Computed values

With DFT (r2SCAN), we obtain for MgLu2TiO6 (space group R-3) a formation enthalpy of -3.5 eV/atom.